isolated neutral He–Cd atom pair, lowest electronic state found, relative to the separated-atom limit
functional: scalar-relativistic PBE0
remark: not checked against measurements
interaction energy (0.7 Å apart): 78.72 eV
interaction energy (0.8 Å apart): 50.69 eV
interaction energy (0.9 Å apart): 33.18 eV
interaction energy (1 Å apart): 21.92 eV
interaction energy (1.1 Å apart): 14.66 eV
interaction energy (1.2 Å apart): 9.962 eV

amorphous mixed oxide of indium, gallium and zinc in the atomic proportions 1:2:1, Ga atom (bonded to 4 O; 2.49 Å from the defect) at interstitial H (charge +1; as a hydroxyl; nearest metals Zn at 2.3 Å, Ga at 2.5 Å, In at 2.7 Å, Zn at 2.8 Å and Ga at 3.0 Å)
functional: r2SCAN
remark: such values missed their lab check; a learned potential made the glass; includes a lasting rearrangement of the glass
quadrupole coupling C_Q of ⁷¹Ga: 19.7 MHz
field-gradient asymmetry η: 0.63

the gas-phase reaction Al(NMe2)2(OiPr) → Al(NMe2)2 + OiPr
functional: a collision-limit estimate on ωB97M(2)//PBE0-D3(BJ)
remark: not checked against measurements
log10 of an upper bound on the high-pressure rate constant in s⁻¹ (200 °C): -34.0
log10 of an upper bound on the high-pressure rate constant in s⁻¹ (300 °C): -24.5
log10 of an upper bound on the high-pressure rate constant in s⁻¹ (400 °C): -17.9

self-standing TiO2(100) film of 6 cationic layers derived from the bulk brookite structure, hkl in the 9.2 × 5.4 × 5.1 Å cell setting, 1 HCl/28 Å² adsorbed on each face
functional: r2SCAN+rVV10
remark: not checked against measurements
spacing between cation layers 1 and 2 (counted from the surface, mean of both faces): 2.325 Å
spacing between cation layers 2 and 3 (counted from the surface, mean of both faces): 2.222 Å
spacing between cation layers 3 and 4 (counted from the surface, mean of both faces): 2.349 Å

SiHCl3 adsorbed on bare Si(100), with buckled dimers (p(2×2)), coverage 0.85 per nm², reacted: split into SiHCl2 (on Si) and Cl (on Si), 1 Si-Cl bond opened
functional: rev-vdW-DF2//r2SCAN+rVV10
remark: the same calculation in r2SCAN+rVV10 missed its lab check; other products may be lower
reactive adsorption energy from the gas (negative if exothermic): -2.30 eV

wurtzite GaN with Er on 16.7% of the cation sites, stress-free, one quasi-random Ga40Er8N48 cell, uniform polarization reversal through the layered hexagonal structure
functional: LDA
remark: the same calculation in r2SCAN+rVV10 missed its lab check; real films switch at far lower fields
intrinsic coercive field from the path's steepest slope (forward): 30.7 MV/cm
intrinsic coercive field from the path's steepest slope (backward): 30.7 MV/cm

low-density amorphous InGaZnO4 (5.24 g/cm³), Zn atom (bonded to 4 O; 2.60 Å from the defect) at interstitial H (charge +1; as a hydroxyl; nearest metals Zn at 2.5 Å, Zn at 2.6 Å, Zn at 2.6 Å, In at 2.7 Å and In at 3.2 Å)
functional: r2SCAN
remark: such values missed their lab check; a learned potential made the glass; includes a lasting rearrangement of the glass; the sign means little, as η is near 1
quadrupole coupling C_Q of ⁶⁷Zn: -11.6 MHz
field-gradient asymmetry η: 0.97

the gas-phase reaction IrHF2 → IrF + HF
functional: transition-state theory on ωB97M-V//PBE0-D3(BJ)
remark: not checked against measurements; the saddle lies below the separated products; unsure, as CCSD(T) disagrees; spin-orbit coupling is treated only roughly
log10 of the high-pressure rate constant in s⁻¹ (200 °C): -5.5
log10 of the high-pressure rate constant in s⁻¹ (300 °C): -1.7
log10 of the high-pressure rate constant in s⁻¹ (400 °C): 1.0

hexagonal LaAuSb [P6_3/mmc], relaxed using the r2SCAN functional
functional: PBEsol + Boltzmann transport with a constant relaxation time
remark: the same calculation in r2SCAN missed its lab check on Hall coefficients for a constant mean free path; without dispersion, so weakly bound layers or chains may lie too far apart; its Fermi surface is small, so slight doping could change this greatly
ordinary weak-field Hall coefficient at 295 K (negative if electron-like) (field along a): 55.9 ×10⁻¹⁰ m³/C
ordinary weak-field Hall coefficient at 295 K (negative if electron-like) (field along c): 114 ×10⁻¹⁰ m³/C
ordinary weak-field Hall coefficient at 295 K (negative if electron-like) (averaged over directions): 75.3 ×10⁻¹⁰ m³/C

GeH4 adsorbed at the bare (110) facet of RuAl, coverage 1.00 per nm², reacted: split into GeH2 (on Ru) and 2 × H (on Ru), 2 Ge-H bonds opened
functional: RPBE
shortest bond from adsorbate Ge to surface Ru: 2.52 Å

wz-AlN:Zn,Ti with 8.33% Zn and 8.33% Ti as percentages of all cation sites, single-domain (0001) epitaxial film, 0% biaxial strain, alloy modeled by one Al40Zn4Ti4N48 SQS
functional: PBEsol
remark: not checked against measurements
piezoelectric constant e33: 1.83 C/m²
piezoelectric constant e31: -0.63 C/m²
piezoelectric constant e15: -0.29 C/m²
piezoelectric constant e31,f of a clamped film: -1.33 C/m²

gaseous TiMeCl2⁻, triplet, anion of: dichloro(methyl)titanium
functional: B2GP-PLYP-D3(BJ)//ωB97X-D3(BJ)
remark: the singlet is spin-contaminated, so the true gap is probably about twice this
electronic energy of the singlet relative to the triplet: 0.29 eV

fluorinated monoclinic HfO2(-111), with 18.3 F per nm², reaction Hf* + F* + Sn(acac)2(g) → Hf(acac)* + SnF(acac)(g) at a top Hf atom (originally bonded to already come out onto the surface, 6.3 Å from its site, and has 6 F), in a rebuilt form of the surface, 1.31 nm² cell
functional: HSE06-D3(BJ)//r2SCAN+rVV10
remark: not checked against measurements; the surface has many rebuilt forms, and lower ones may exist; the surface is metastable, as it has a lower form
reaction energy of the ligand's uptake: -1.30 eV

dimerized (100) face of Si0.5Ge0.5 (2×1 reconstruction, every dimer atom singly Cl-terminated), reaction SiHCl3 → SiHCl2* + Cl* (opening one of the surface's Si-Ge bonds), surface cell area 1.22 nm²
functional: rev-vdW-DF2//r2SCAN+rVV10
remark: not checked against measurements; one random arrangement of the alloy
reaction energy (from the separated reactants to the adsorbed products): 1.20 eV

(21-34) twin in hcp Zr
functional: PBEsol
remark: not checked against measurements; may depend on the cell's size; the boundary is a wide layer
work of separation: 3.25 J/m²

reaction MoH(cyclo[CCHCHCHCH])(CO)3* → MoH(CO)3* + cyclo[CCHCHCHCH]* on Mo(110)
functional: RPBE//rev-vdW-DF2
remark: this method puts whole depositions too far uphill
reaction energy (each species adsorbed separately): -0.39 eV

aqueous oxidation of the Si-Si bond of SiF-Si at a corner of a ten-atom cage cut from silicon and capped with H, as on a (111) face (a cluster model of silicon) by peracetic acid, multistep oxidation in 1 M etchant with 3 extra explicit solvent waters
functional: ωB97M-V/SMD//B3LYP-D4
remark: this method missed its lab check; in ωB97M-V/SMD it lies below a neighboring minimum, so is no barrier from that side
Gibbs energy of the first transition state relative to the separated reactants (Si-O forms and H transfer, 25 °C): 68.1 kJ/mol

clean (100)-oriented TiN surface, Si atom (bonded to 4 Cl, and to N of the surface) of intact adsorbed SiCl4, at a coverage of 0.86/nm²
functional: RPBE ΔSCF on r2SCAN+rVV10 geometries
remark: not checked against measurements; at best metastable, as a reacted form is lower
core-level Si 2p3/2 binding-energy shift (relative to Si bonded to 4 Cl in gaseous SiCl4, after adding the adsorbate-free surface's work function): -5.45 eV

an isolated pair of neutral Ba and Pb atoms, lowest electronic state found
functional: scalar-relativistic r2SCAN
energy of the next electron configuration found above the lowest (2.6 Å apart): 0.33 eV
energy of the next electron configuration found above the lowest (2.8 Å apart): 0.01 eV

amorphous TiSi with one added Ta atom, initial guess: largest voids, structure relaxed, mean across sites
functional: PBEsol on r2SCAN geometries
remark: not checked against measurements; a learned potential made the glass
solution energy (against bulk Ta): -0.05 eV

surface reaction PF2* → PF* + F* on the Si-terminated MnP-type RhSi(011) surface (axes b < a < c)
functional: optB88-vdW//rev-vdW-DF2
remark: the same calculation in rev-vdW-DF2 missed its lab check
activation barrier from the adsorbed reactant: 0.27 eV

Ag-for-Ta substitution in amorphous Ta4N, avg. over sites
functional: RPBE on r2SCAN geometries
remark: not checked against measurements; a learned potential made the glass
substitution energy (against bulk Ag and bulk Ta): 1.73 eV

SiO2 on the basal planes of 4H-SiC, C atom (bonded to 1 C at 1.73 Å and 4 Si at 1.88 to 1.92 Å; 2.7 Å from the defect's centre; 1.4 Å into the 4H-SiC from the interface at the Si face (0001) of 4H-SiC) at interstitial H (charge +1; 0.6 Å into the amorphous SiO2 from the interface at the Si face (0001) of 4H-SiC) in a stack
functional: HSE06 ΔSCF
remark: atoms' shifts narrowly missed their lab check; one small model of the interface
core-level C 1s binding-energy shift (relative to the same atom without the defect): 2.87 eV

aqueous In–As oxidation reaction between H2O2 and the In(OH)2(H2O)–AsH2 molecular cluster model of InAs, multistep oxidation in 1 M etchant with 3 extra explicit solvent waters
functional: ωB97M-V/SMD//B3LYP-D4
remark: this method missed its lab check; includes the metal's uptake of water; the metal may hold too few waters
electronic energy of the reactant complex relative to the separated reactants: -77.3 kJ/mol
electronic energy of the first intermediate relative to the separated reactants (with the bond whole and no new group other than water on the metal after the oxidant has split): -317.2 kJ/mol
electronic energy of the second transition state relative to the separated reactants (2 H transfers): -295.3 kJ/mol
electronic energy of the second intermediate relative to the separated reactants (with the bond whole and no new group other than water on the metal after the oxidant has split): -328.7 kJ/mol
electronic energy of the third transition state relative to the separated reactants (In-As breaks): -310.9 kJ/mol
electronic energy of the product complex relative to the separated reactants: -343.7 kJ/mol